Within one-shot HSE06 on r2SCAN+rVV10 orbitals and geometries, a freestanding (011)-oriented HfO2 thin film 8 cation layers thick, cut from the ferroelectric orthorhombic Pca2_1 phase (polarization axis c, +1.5% applied biaxial strain, adsorbate-free) (remark: not checked against measurements; it may have no barrier to the lower form; only metastable; the k-mesh can miss a band edge) is found to have an electron affinity (from the bulk band edge, polarization's positive face) of -0.02 eV and an electron affinity (from the bulk band edge, polarization's negative face) of 1.70 eV. Within r2SCAN-D4//ωB97X-D3(BJ), the gas-phase reaction WCl5 + cyclo[CH2SiH2CH2SiH2] → W(CH2SiH2CH2SiH2Cl)Cl4 (second reactant: a molecular model of a carbosilane ring of two Si; surface modeled: a low-k organosilicate) (remark: not checked against measurements; strong spin-orbit coupling is left out) is found to have a reaction enthalpy at 298 K of -105.3 kJ/mol. Within harmonic transition-state theory on optB88-vdW//rev-vdW-DF2, the reaction CCC* → C2* + C* on Ni/Si-terminated NiSi(111) (remark: the same calculation in rev-vdW-DF2 missed its lab check on barriers; the surface itself rearranges; a much lower path may exist) is found to have a log10 of the backward rate constant in s⁻¹ (300 °C, per site at unit coverages) of -2.6. Within CCSD(T)//ωB97X-D3(BJ), the electron-attachment-induced fragmentation of vapor-phase RuO2I into RuOI⁻ and neutral O (remark: not checked against measurements; a large triples correction) is found to have a thermochemical threshold energy at 0 K of 2.71 eV. Within r2SCAN meta-GGA, O vacancy decorated with 2 F atoms near the amorphous Al2O3/amorphous InGaZnO4 interface (0.4 angstroms inside the Al2O3 (amorphous) from interface 2) (remark: one site in one model; includes a wider rearrangement of the stack; an unsure charge correction; a lower structure may be missing; not checked against measurements) is found to have a binding energy (positive if bound) relative to 2 free F atoms (Fermi level at the VBM of amorphous InGaZnO4) of 6.53 eV, a binding energy (positive if bound) relative to 2 free F atoms (Fermi level at mid-gap of amorphous InGaZnO4) of 8.04 eV and a binding energy (positive if bound) relative to 2 free F atoms (Fermi level at the CBM of amorphous InGaZnO4) of 9.55 eV. the reaction HI* + O* → OH* + I* on Mo(321) was studied in RPBE//rev-vdW-DF2 (remark: not checked against measurements), where its reaction energy (each species adsorbed separately) equals -1.79 eV. Va(C)-Va(C) in 4H-silicon carbide (space group P6_3mc, No. 186) (both defects at cubic (k) sites of the C sublattice, net magnetic moment 1 μB when the charge is +1 and 0 μB when it is 0) was studied in DD-r2SCAN + one-dimensional multiphonon theory with HSE06 coupling (remark: from an extrapolated curve; other routes probably dominate; such values missed their lab check badly, and real capture can be far faster), where its direct multiphonon capture cross-section at 300 K (electron capture at charge +1) equals 7.2e-20 cm² and its direct multiphonon capture cross-section at 300 K (hole capture at charge 0) equals 3.8e-22 cm². perovskite-phase SrTiO3 with 2 niobium substituted for titanium and 1 strontium vacancy for every 8 formula units (stress-free P2 structure, lowest-energy arrangement identified) was studied in r2SCAN+rVV10 (remark: not checked against measurements), where its effective coordination number of Nb equals 5.9, its largest displacement of Nb from its ideal site equals 0.10 Å, its mean bond length of Ti equals 1.947 Å, its shortest bond of Ti equals 1.835 Å, its effective coordination number of Ti equals 5.8 and its largest displacement of Ti from its ideal site equals 0.16 Å. Within r2SCAN+rVV10, Hf adatom on suspended graphene with a 5-7 tilt grain boundary (misorientation angle 21.8°) (adsorption geometry, 96-atom sheet under periodic boundary conditions) is found to have a work function (on the atom's side) of 4.16 eV. Within transition-state theory on optB88-vdW//r2SCAN+rVV10, RuO4 adsorbed on NH-covered TiN(111) with one group on every site that the next nitrogen layer would occupy (lateral cell area 0.93 nm², under 10 Pa of gas) (remark: not checked against measurements; a structure isn't fully relaxed; includes a rearrangement of the surface) is found to have a log10 of the equilibrium fractional coverage by the intact molecule, ignoring reactions (250 °C) of 0.0. the reaction Al(N(CH3)2)2I* → Al(N(CH3)2)I* + N(CH3)2* on Al-terminated θ-CuAl2(001) was studied in RPBE//rev-vdW-DF2, where its activation barrier from the adsorbed reactant equals 0.69 eV and its energy of the transition state relative to the gas-phase reactant equals -0.63 eV. gaseous RuOCl (name: chlorooxoruthenium) was studied in ωB97M-V//ωB97X-D3(BJ) (remark: a ground state's spin is unsure; lacks the spin-orbit correction), where its change in the cation's energy on relaxing from the neutral's geometry equals -0.68 eV.